At the SevenNet-0 (machine-learned potential) level, Co₇Hf₄Ge₆ (#229) shows a ΔHf of -0.6 eV atom⁻¹.

At the DFT-PBEsol level, LaSi2NbO8 (I-4m2) (+0.8% biaxial strain in the (100) plane) (remark: doubtful: the k-points may have missed a band edge, or a crossing of bands) shows a CBM effective mass of 2.59 m₀.

According to PET-OMAD-S (machine-learned potential), RuPdNi2Si4 (Pm) (+2.25% uniaxial strain along [010]) has a strain-induced change in total energy of 1.703 meV/atom and an applied uniaxial stress (σ > 0 for tension) of 1.728 GPa.

At the DFT (LDA) level, Ca₂NCl (#164) shows a volume of 18 Å^3/atom.